Simulation summary

Q: What does hybrid DFT (HSE06) give for Ag on Hf's site in HfZrO4 (Pc) (polar orthorhombic phase, Hf and Zr in alternate (001) planes, charge -2, spin 1/2, about C1 symmetry, nucleus: Zr with 7 O at 2.05 to 2.24 Å, 3.44 Å from the atom with the most spin) (remark: hardly checked against measurements for such a metal; the isotropic part is numerically unsure by about 3 MHz; the isotropic part lacks core polarization)?
A: The principal ⁹¹Zr hyperfine value (smallest in size) is 2.09 MHz, the principal ⁹¹Zr hyperfine value (middle in size) is 2.76 MHz and the principal ⁹¹Zr hyperfine value (largest in size) is 3.07 MHz.

Task: estimate the hybrid DFT (HSE06) result for Sr on Zr's site next to a vacancy of O in monoclinic ZrO2 (P21/c) (charge -1, spin 1/2, on the O site with 3 Zr at a mean 2.09 Å, about C1 symmetry, nucleus: Zr with 7 O at 2.04 to 2.29 Å, 3.53 Å from the atom with the most spin) (remark: hardly checked against measurements for such a metal; much of the isotropic part may be the PAW potential's error; the isotropic part is numerically unsure by about 3 MHz; the orbital term is left out, and may be large; the isotropic part lacks core polarization).
Answer: principal ⁹¹Zr hyperfine value (smallest in size) -8.23 MHz, principal ⁹¹Zr hyperfine value (middle in size) -8.91 MHz and principal ⁹¹Zr hyperfine value (largest in size) -10.6 MHz

Task: estimate the hybrid DFT (HSE06) result for the complex formed by a substitutional Y impurity at the Al site and a substitutional Zr impurity at the Al site in AlN (charge -1, spin 1, about Cs symmetry, nucleus: Zr with 5 N at 2.10 to 2.79 Å, part of the defect and with the most spin) (remark: hardly checked against measurements for such a metal; sensitive to the k-mesh; much of the isotropic part may be the PAW potential's error; the isotropic part is numerically unsure by about 3 MHz; the orbital term is left out, and may be large; the isotropic part lacks core polarization).
Answer: principal ⁹¹Zr hyperfine value (smallest in size) -7.67 MHz, principal ⁹¹Zr hyperfine value (middle in size) 13.7 MHz and principal ⁹¹Zr hyperfine value (largest in size) 13.8 MHz